Computed values

N incorporated on the O sublattice in B1 MgO was studied in DD-RSH-CAM (remark: the carriers may be the host's own; a charge may not be stable; a further charge may be stable; this method missed its lab check), where its highest thermodynamically stable charge state equals 3 e.